| Crystal | Symmetry | Functional | E_form [eV atom⁻¹] |
|---|---|---|---|
| In₂BP₃O₁₂ | P6₃/m | HSE06 hybrid DFT | -2.2 |
| calcite-type vanadium borate | R-3c | HSEsol | -2.7 |